When RuAl2 in I4/mmm is calculated with r²SCAN, the formation energy is -0.76 eV per atom.
When the yttrium scandium germanide YScGe₂ in No. 26 is calculated with PET-MAD-S 1.6 (machine-learned potential), the formation energy is -0.92 eV per atom.
We ran SOGGA on intermetallic MoAl in No. 129 and found that its formation energy is -0.22 eV per atom.
We ran HSE on NbTi2TeSe5 in Cm (remark: doubtful: it includes the strain energy of another functional's geometry) and found that its formation energy is -1.07 eV per atom.
When intermetallic LaGa₃ in No. 12 is calculated with PET-OMat-S (machine-learned potential), the formation energy is -0.60 eV per atom.
We ran rev-vdW-DF2 on MgHN in No. 40 (remark: doubtful: it includes the strain energy of another functional's geometry) and found that its formation energy is -0.65 eV per atom.
We ran MACE-MPA-0 (machine-learned potential) on Pt2PdCu3 in P4/mmm and found that its formation energy is -0.13 eV per atom.
When ordered BaAl₀.₂₅In₀.₇₅SnH in No. 156 is calculated with MACE-MPA-0 (machine-learned potential), the formation energy is -0.48 eV per atom.
When InSb₅Te₉ in No. 156 is calculated with vdW-DF3-opt1, the formation energy is -0.14 eV per atom.
We ran HSE on intermetallic Sc₈AgGa₂ in No. 12 (remark: doubtful: it includes the strain energy of another functional's geometry) and found that its formation energy is -0.27 eV per atom.
When intermetallic Pd₆Ga₈Al in No. 148 is calculated with BLYP (remark: doubtful: it includes the strain energy of another functional's geometry), the formation energy is -0.39 eV per atom.
We ran PET-MAD-S 1.6 (machine-learned potential) on Hf3TiP5 in Cm and found that its formation energy is -1.21 eV per atom.
When NaReO₄ (sodium perrhenate) in No. 88 is calculated with GGA-PBEsol, the formation energy is -1.78 eV per atom. When NaReO4 (I41/a) is measured, the formation enthalpy is -1.803 eV/atom (298 K).
We ran LAK on the aluminum bismuth vanadium oxide AlBiV₂O₈ in No. 2 (remark: doubtful: it includes the strain energy of another functional's geometry) and found that its formation energy is -2.49 eV per atom.
We ran HSE on Ti4MoBi in C2/m (remark: doubtful: it includes the strain energy of another functional's geometry) and found that its formation energy is -0.16 eV per atom.
We ran GGA-PBEsol on the strontium platinum copper silicide SrPt₂CuSi₂ in No. 164 and found that its formation energy is -0.76 eV per atom.
We ran TM on Hf₃N₄ (hafnium(IV) nitride) in No. 12 (remark: doubtful: it includes the strain energy of another functional's geometry) and found that its formation energy is -1.75 eV per atom.
When intermetallic La₂Co₅IrRh₄ in No. 12 is calculated with GGA-PBEsol, the formation energy is -0.11 eV per atom.
We ran optPBE-vdW on intermetallic La₃AuAg₃ in No. 44 (remark: doubtful: it includes the strain energy of another functional's geometry) and found that its formation energy is -0.43 eV per atom.
We ran GGA-PBEsol on Y4ScCu5 in P4/mmm and found that its formation energy is -0.23 eV per atom.
We ran HSE on Cs₂ReFBr₅ in No. 107 (remark: not the ground state) and found that its formation energy is -1.50 eV per atom.
When In2Te5 in Cmc21 is calculated with BEEF-vdW (remark: doubtful: it includes the strain energy of another functional's geometry), the formation energy is -0.21 eV per atom. In the lab, In2Te5 (phase not stated) shows a formation enthalpy of -191.7 kJ/mol.
We ran PET-OMat-S (machine-learned potential) on Ag3AsSe4 in Pmn21 and found that its formation energy is -0.08 eV per atom.
We ran PET-OMat-S (machine-learned potential) on Y2ZrN3 in P-3m1 and found that its formation energy is -1.82 eV per atom.